According to PBEsol, Ta6SbAs8P3 in #8 (intermediate pair configuration) has an electronic density of states near the Fermi level (within about 0.4 eV) of 0.157 states/eV per atom.

According to LDA, Pt3Ir2Co in #65 has an electronic density of states near the Fermi level (within about 0.4 eV) of 1.463 states/eV per atom, a spin polarisation near the Fermi level of -8.40 % and a max. atomic spin moment ms of 1.734 μB.

At the HISS level, neutral v(Ti) in TiPt5P in #123 (calculated in a cell of 28 atoms) (remark: doubtful) shows an electronic density of states near the Fermi level (within about 0.4 eV) of 0.192 states/eV per atom.

At the r²SCAN level, CaPtGa in #187 shows an electronic density of states near the Fermi level (within about 0.4 eV) of 0.523 states/eV per atom.

At the vdW-DF-cx level, Pb(Nb) in TaNbW2 in #216 (1/8 substitution) (remark: doubtful) shows an electronic density of states near the Fermi level (within about 0.4 eV) of 0.695 states/eV per atom.

At the PBEsol level, Y2VIr3 in R-3m shows an electronic density of states near the Fermi level (within about 0.4 eV) of 0.605 states/eV per atom.

At the v2-sregTM level, Ti3Co4Al in #123 shows an electronic density of states near the Fermi level (within about 0.4 eV) of 0.506 states/eV per atom, a spin polarisation near the Fermi level of 76.50 % and a max. atomic spin moment ms of 0.989 μB.

According to vdW-DF2, Ge substituting for C (site 2 of 3) in NbSi4C5 in I-4m2 (1 in 25) has an electronic density of states near the Fermi level (within about 0.4 eV) of 0.303 states/eV per atom.

According to r²SCAN, Re(Ti) in L12 TiRh3 (1/8 substitution) has an electronic density of states near the Fermi level (within about 0.4 eV) of 0.707 states/eV per atom.

At the HSE06 level, Mg substituting for Ir in Nb3Ir in Pm-3n (1 in 8) shows an electronic density of states near the Fermi level (within about 0.4 eV) of 0.562 states/eV per atom.

According to r²SCAN, Cr(V) (6-fold site) in HfNbV2O8 in #8 (1/6 substitution) has an electronic density of states near the Fermi level (within about 0.4 eV) of 0.094 states/eV per atom, a spin polarisation near the Fermi level of 99.97 %, a total magnetization of the cell of 10 μB and a max. atomic spin moment ms of 2.478 μB.

According to PBEsol, Pb2TiNbO6 in P4/mmm has an electronic density of states near the Fermi level (within about 0.4 eV) of 0.270 states/eV per atom.

At the PBEsol level, Mg5AgZn2 in Fmmm shows an electronic density of states near the Fermi level (within about 0.4 eV) of 0.324 states/eV per atom.

According to HSE06, a neutral Ag vacancy (site 2 of 5) in Ag5Al7 in Pm (24-atom cell) has an electronic density of states near the Fermi level (within about 0.4 eV) of 0.287 states/eV per atom.

At the r²SCAN level, Au(Ag) in MgAgSn in #139 (1/10 substitution) shows an electronic density of states near the Fermi level (within about 0.4 eV) of 0.338 states/eV per atom.

At the HSE06 level, Se(O) (3-fold site) in CaCuO2 in #63 (1/16 substitution) shows an electronic density of states near the Fermi level (within about 0.4 eV) of 0.032 states/eV per atom.

At the PBEsol level, Sc5Pd2Au in #140 shows an electronic density of states near the Fermi level (within about 0.4 eV) of 1.160 states/eV per atom.

According to HISS, W(Zr) in ZrNi2Si2 in #139 (1/5 substitution) has an electronic density of states near the Fermi level (within about 0.4 eV) of 0.325 states/eV per atom.

At the PBEsol level, Ti3W5O16 in P1 shows an electronic density of states near the Fermi level (within about 0.4 eV) of 0.415 states/eV per atom.

According to AM05, YPd9In2 in #123 has an electronic density of states near the Fermi level (within about 0.4 eV) of 0.733 states/eV per atom.

According to PBEsol, Hg(Al) (4-fold site) in Ba5Al5Sn in #187 (1/20 substitution) has an electronic density of states near the Fermi level (within about 0.4 eV) of 0.490 states/eV per atom.

At the r²SCAN level, neutral Ga(Al) (site 2 of 2) in Ga2Al2AsSb3 in #156 (calculated in a cell of 32 atoms) shows an electronic density of states near the Fermi level (within about 0.4 eV) of 0.037 states/eV per atom.

At the r²SCAN level, Mn(Mg) (site 1 of 2) in Mg3Pt12Ge in #123 (1/6 substitution) shows an electronic density of states near the Fermi level (within about 0.4 eV) of 0.662 states/eV per atom, a spin polarisation near the Fermi level of 3.21 %, a total magnetization of the cell of 3.903 μB and a max. atomic spin moment ms of 4.122 μB.

According to HSE06, hcp copper (ε_biaxial = +1.5%, strain plane (0001)) has an electronic density of states near the Fermi level (within about 0.4 eV) of 0.224 states/eV per atom.